Calculated properties

Formula & Space group & Theory & Remark & Excess enthalpy over a mechanical mixture of I4 MoOCl4 and I4 MoOBr4 [meV/atom] \\
\hline
Mo2O2BrCl7 & P1 & DFT-LDA & doubtful: it includes the strain energy of another functional's geometry & 1.123 \\